Task: estimate the r2SCAN on HSE06 geometries result for a pair made of a substitutional germanium impurity and a substitutional magnesium impurity (Ge$_{C}$–Mg$_{C}$) in cubic diamond (C) (charge -1, spin 1/2, about Cs symmetry, nucleus: C with 4 C at 1.52 to 1.55 Å, 4.27 Å from the atom with the most spin) (remark: in a test radical the isotropic part was over 25% off the all-electron value).
Answer: isotropic ¹³C hyperfine coupling a 21.8 MHz and axial ¹³C hyperfine coupling b (A∥ = a + 2b) 1.15 MHz

Task: estimate the HSE06 result for a pair made of substitutional vanadium on the silicon site and a fluorine interstitial defect in 4H-SiC (4H polytype, charge -1, spin 1/2, on the hexagonal site of Si, about Cs symmetry, nucleus: C with 3 Si at 1.83 to 1.90 Å and 1 V at 2.03 Å, 2.03 Å from the atom with the most spin, mean of 3 alike) (remark: a mean over unlike nuclei or directions).
Answer: isotropic ¹³C hyperfine coupling a -19.9 MHz, axial ¹³C hyperfine coupling b (A∥ = a + 2b) -1.74 MHz, net spin on the atom (in its Voronoi cell) -0.031 electrons, net s spin on the atom (in its PAW sphere) -0.004 electrons and net p spin on the atom (in its PAW sphere) -0.025 electrons